Computed values

When L10 PdAu(110) (d_slab = 10.0 Å) is calculated with r2SCAN, the surface formation energy is 1.49 J m-2.

When C substituting for N in Ga4NPAs2 (space group I-4) (1 in 4) is calculated with PBEsol, the substitution energy is 2.17 eV.

We ran PBEsol on B3 AlSb(110) (d_slab = 19.6 Å) and found that its surface formation energy is 0.63 J m-2.

We ran PBE+D3(BJ) on SnPb3CGe3 (space group Amm2) and found that its DOS within ~0.4 eV of E_F is 0.273 states/eV per atom.

When Nb substituting for Mo in WMoO6 (space group P4mm) (1 in 4) is calculated with PET-OMAD-S (machine-learned potential), the substitution energy is -1.04 eV.

When ordered Ta0.5Nb0.5P (space group Imm2) is calculated with PET-OMat-S+D3(BJ) (machine-learned potential), the bulk modulus B is 206 GPa.

When Ga2SbBi (space group I-42d) is calculated with PBE, the average volume per atom is 31.6 Å3/atom.

We ran PW91 on ZnP2O6(001) (space group C2/c) (d_slab = 4.7 Å) and found that its E_vac − E_CBM is 5.22 eV.

We ran PET-OMAD-S (machine-learned potential) on cubic BAs(110) (d_slab = 11.8 Å) and found that its surface formation energy is 1.62 J m-2.

We ran PBEsol on theta-TaN(11-20) (space group P-6m2) (d_slab = 5.9 Å) and found that its surface formation energy is 3.38 J m-2.

When PbSnS2 (space group C2/m) is calculated with PBEsol, the average volume per atom is 24.7 Å3/atom.

We ran PBE on CrTaO4(010) (space group Cmmm) (d_slab = 6.6 Å) and found that its ionization potential (IP) is 4.95 eV.